Within PET-OMat-S (machine-learned potential), neutral nickel on the iron site in FeCoNi (P3m1) ((0001) biaxial strain ε = +1.5%, 27-atom cell, relative to the pure elements) is found to have a formation energy of -0.23 eV.